First-principles data

[DFT (PBEsol)] Fe6Pt5Ni (Immm), biaxially strained by +2% in the (100) plane: lattice constant a = 3.652 Å, lattice constant b = 7.566 Å, lattice constant c = 11.47 Å, density = 14.35 g/cm³, mean distance to the nearest neighbour = 2.612 Å, shortest distance from Pt to its first shell of neighbours = 2.579 Å
[DFT (r2SCAN)] ScVTa2O8 (P2), biaxially strained by -1.5% in the (001) plane: lattice constant a = 4.652 Å, lattice constant b = 5.577 Å, lattice constant c = 5.162 Å, density = 7.263 g/cm³, mean distance to the nearest neighbour = 1.946 Å, shortest distance from O to its first shell of neighbours = 1.881 Å